First-principles data

| Compound | Space group | Method | Computed fundamental gap from G0W0 without electron–hole interaction [eV] |
|---|---|---|---|
| SrTeO4 | Pbcn | G0W0 from r2SCAN, before the exciton | 5.45 |
| Al2CTe | I-42d | G0W0 from r2SCAN, before the exciton | 1.71 |
| P2Te2O9 | Cc | G0W0 from r2SCAN, before the exciton | 6.11 |
| SrCaSn | Pnma | G0W0 from r2SCAN, before the exciton | 0.84 |
| In2AlN3 | Cmc21 | G0W0 from r2SCAN, before the exciton | 2.20 |
| cubic CdF2 | - | G0W0 from r2SCAN, before the exciton | 6.50 |
| Mg2Cd3Se5 | I-4m2 | G0W0 from r2SCAN, before the exciton | 2.64 |
| Na2TeO4 | P21/c | G0W0 from r2SCAN, before the exciton | 5.12 |
| Hg2ZnTe3 | Cc | G0W0 from r2SCAN, before the exciton | 0.49 |